Computed values

When a neutral Al atom on Si's site in H-covered Si(001)-2×1, strained by −3.0% in its plane (2.22 nm² cell) is calculated with r2SCAN+rVV10, the Hirshfeld charge of the Al atom (in the sixth atomic layer) is 0.05 e, the Hirshfeld charge of the Al atom (in the ninth atomic layer) is 0.05 e and the Hirshfeld charge of the Al atom (in the top atomic layer, without that site's H) is 0.20 e.